First-principles data

When GaAu3Sr (space group No. 129) is calculated with SevenNet-0 (machine-learned potential), the formation enthalpy is -0.58 eV/atom. We ran PET-OMat-S (machine-learned potential) on GaIn2LiI4 (space group No. 10) and found that its formation enthalpy is -0.71 eV/atom. We ran OFR2 on AlPd2Nb (space group No. 123) and found that its formation enthalpy is -0.61 eV/atom. When GaCuSc2O5 (space group No. 156) is calculated with hybrid DFT (HSE06) (remark: doubtful: it includes the strain energy of another functional's geometry), the formation enthalpy is -2.42 eV/atom. We ran PET-OMat-S (machine-learned potential) on GaRu2U2 (space group No. 127) and found that its formation enthalpy is -0.28 eV/atom. When In3ScS6 (space group No. 148) is calculated with hybrid DFT (HSE06), the formation enthalpy is -0.99 eV/atom. We ran SCAN on Li8Ag (space group I4/mmm) (remark: doubtful: it includes the strain energy of another functional's geometry) and found that its formation enthalpy is -0.08 eV/atom. We ran MS-PBEl on Ti2HfSi3 (space group No. 5) (remark: doubtful: it includes the strain energy of another functional's geometry) and found that its formation enthalpy is -0.71 eV/atom. We ran TPSS on Mo2HfSe8 (space group No. 164) (remark: doubtful: it includes the strain energy of another functional's geometry) and found that its formation enthalpy is -0.24 eV/atom. We ran PET-OMAD-S (machine-learned potential) on ordered In0.75Ga0.25As0.75P0.25 (space group No. 123) and found that its formation enthalpy is -0.03 eV/atom. When Cu5Au4Co (space group No. 156) is calculated with PET-OMat-S (machine-learned potential), the formation enthalpy is 0.12 eV/atom. When AlTaTi (space group No. 194) is calculated with DFT (r2SCAN), the formation enthalpy is -0.35 eV/atom.